Simulation summary

At the r2SCAN level, Pd3Te4 (No. 12) shows a lattice parameter a of 13.22 Å, a cell parameter along the b axis of 4.180 Å and a length of lattice vector c of 7.007 Å.
At the HISS level, the Mg2AgGaSe4(100) surface (No. 121) (11.9 Å film) shows a calculated min. direct gap of 2.403 eV.
According to r2SCAN+D3(BJ), the ZrTiB4(11-20) surface (No. 191) (6.2 Å film) has a work function Φ of 4.24 eV.
According to TASK, cadmium at the aluminum position (site 6 of 6) in Al2O3 (No. 6) (1 in 12) has a total spin magnetic moment of the cell of 0.998 Bohr magnetons and a maximum spin magnetic moment on a single atom of 0.277 Bohr magnetons.
At the SevenNet-l3i5 (machine-learned potential) level, Sn2Se3 (Pnma) (remark: without LO-TO splitting) shows a maximum zone-center phonon frequency (no LO-TO splitting) of 201 1/cm.
According to LDA, the rock-salt CrN(001) surface (6.1 Å film) (remark: not the ground state) has a work function Φ of 4.42 eV.
At the optPBE-vdW level, the CsRbSb2S4(100) surface (No. 5) (11.8 Å film) shows a valence band maximum below the vacuum level of 4.78 eV.
At the PBEsol level, Cs substituting for Rb in Rb2SeF4Br2 (I4/mmm) (1 in 8) shows a ΔE_sub of -0.05 eV.
According to TM, a neutral sulfur monovacancy (site 6 of 7) in Be3CdZn3S7 (No. 160) (42-atom cell, from the pure elements) (remark: doubtful: it includes the strain energy of another functional's geometry) has an E_f of 1.28 eV.
According to PBEsol, V5BGe3 (No. 193) has a density of states within about 0.4 eV of the Fermi energy of 0.731 states/eV per atom.
At the HSE06 level, a neutral hydrogen interstitial in La2PdGe2 (No. 12) (30-atom cell) shows a density of states within about 0.4 eV of the Fermi energy of 0.371 states/eV per atom.
At the PET-OMAD-S (machine-learned potential) level, the CdSnBi2(110) surface (No. 122) (9.5 Å film) shows a specific surface energy of 0.32 J m-2.
According to r2SCAN, the (100) surface of SrIrCoB2 (I-4m2) (3.7 Å film) (remark: doubtful) has a density of states within about 0.2 eV of the Fermi energy of 0.511 states/eV per atom.
At the r2SCAN+rVV10 level, Mn3Co (No. 225) (remark: doubtful: it includes the strain energy of another functional's geometry) shows a formation energy from the elements of 0.04 eV/atom.
According to PBEsol, Pd3AuZn4 (P4/mmm) has a density of states within about 0.4 eV of the Fermi energy of 0.277 states/eV per atom.
At the HSE06 level, the half-Heusler LiMgN(110) surface (3.5 Å film) shows an avg. NN distance rNN of 2.039 Å, a separation of the film's two opposite outermost atomic planes of 3.922 Å and a minimum interatomic distance of 2.016 Å.
At the HISS level, the Sr2ScZrO6(010) surface (No. 14) (8.7 Å film) shows a calculated band-gap energy of 0.00 eV.
According to r2SCAN, HfNbNiGe2 (C2/m) has a lattice parameter a of 9.647 Å, a cell parameter along the b axis of 3.898 Å and a length of lattice vector c of 9.458 Å.
At the PBEsol level, Al2InGaTeSeS2 (No. 6) shows a ρ of 3.930 g/cm^3, an avg. NN distance rNN of 2.407 Å, a lattice parameter a of 5.769 Å, a cell parameter along the b axis of 3.842 Å, a length of lattice vector c of 9.707 Å and an interaxial angle β in the conventional cell of 90.01 deg.
At the HSE12 level, the RhPd4Ni4(100) surface (No. 139) (7.9 Å film) shows a calculated band-gap energy of 0.00 eV.
According to PBEsol, the CoCu8(110) surface (No. 139) (10.6 Å film) has a density of states within about 0.2 eV of the Fermi energy of 0.751 states/eV per atom, a spin polarisation of the electronic states near the Fermi level of -51.69 % and a maximum spin magnetic moment on a single atom of 1.197 Bohr magnetons.
According to HSE06, a neutral hydrogen interstitial in LaRhZn11 (No. 2) (26-atom cell) has a density of states within about 0.4 eV of the Fermi energy of 0.270 states/eV per atom.
At the r2SCAN level, the SnGeO4(100) surface (No. 109) (9.8 Å film) (remark: doubtful: the cell isn't fully relaxed) shows a valence band maximum below the vacuum level of 7.41 eV.
According to GAM, a free-standing 2D crystal of HfZr3Se8 (No. 166) (2 layers) has a me* of 0.36 m0.
At the SevenNet-l3i5 (machine-learned potential) level, a neutral oxygen monovacancy (site 1 of 3) in KH3Cu2P2O8F2 (No. 12) (36-atom cell, from the pure elements) shows an E_f of 3.25 eV.
According to r2SCAN, the (110) surface of V2MoAu (P4/mmm) (4.4 Å film) has a work function Φ of 4.52 eV.
According to LDA, SnPbHgO2Cl2 (No. 8) (remark: doubtful: it includes the strain energy of another functional's geometry) has a mixing energy relative to Pb2HgO2Cl2 and Sn2HgO2Cl2 in the C2/m structure of -5.184 meV per atom.
According to r2SCAN+rVV10, the V4ZnGeC2(11-20) surface (No. 187) (5.9 Å film) has a density of states within about 0.2 eV of the Fermi energy of 0.759 states/eV per atom.
At the HSE06 level, the Hf4ZrC5(100) surface (No. 87) (14.6 Å film) shows a work function Φ of 3.86 eV.
At the PBEsol level, the Ni3Ag3Sn2(11-20) surface (No. 166) (10.9 Å film) shows a specific surface energy of 1.10 J m-2.
At the r2SCAN level, the neutral sodium self-interstitial in Na2TlAs (No. 11) (32-atom cell, from the pure elements) (remark: doubtful: the cells may differ in a second way, such as a distortion that only some of them made, so their differences needn't come from the stated change) shows an E_f of 0.62 eV.
At the PET-MAD-S 1.6 (machine-learned potential) level, a neutral Ta vacancy (13-fold site) in Ta5Sb4 (I4/m) (27-atom cell, Sb-rich) shows an E_f of 0.98 eV.